## La$_2$Si$_2$O$_7$ in non-crystalline form, reaction La-O + HF → La-F + H-O of one molecule with one La-O bond, at one 2.36 Å bond picked for a low transition state and for a low product, with the attacked La bonded to 7 O, and the leaving O to 3 La at angles of 109° and 110° to the bond
r²SCAN+rVV10 results
remark: a learned potential made the glass; other bonds change too; the molecule falls apart with no barrier; the attacked bond doesn't fully break
zero-point correction to the reaction energy (from the free gas and the empty glass): 0.08 eV

## gaseous [B(NEt2)3]2
PBE0-D3(BJ) results
dipole moment: 0.22 D
HOMO energy: -5.72 eV
computed HOMO-LUMO gap: 5.43 eV
zero-point energy: 2238.0 kJ/mol
standard entropy at 298 K: 1014 J/(mol K)
harmonic wavenumber of the strongest infrared band: 1466 cm-1

## the reaction CHCHCCCHO* → CCCHO* + C2H2* on Mo(321)
rev-vdW-DF2 results
C-C distance in the transition state (breaking bond): 1.97 Å
magnitude of the transition state's imaginary frequency (rigid slab): 252 cm-1
net Bader charge on the adsorbate in the transition state: -2.81 e
zero-point correction to the forward barrier: -0.06 eV

## pristine Cu$_2$O(111), ordered monolayer of the carboxylic acid C12H24O2 (R-COOH → RCOO* + H*, R = undecyl, H* on a surface anion), 4.84 molecules per nm², 3 per cell
rev-vdW-DF2 results
remark: this kind of calculation missed its lab check; a non-stoichiometric surface may be more stable; not every molecule is bonded to the surface; protons moved, so the layer isn't quite the equation's product; includes a rearrangement of the surface
monolayer thickness (from the uncoated surface's top atom to the molecules', not counting H): 14.3 Å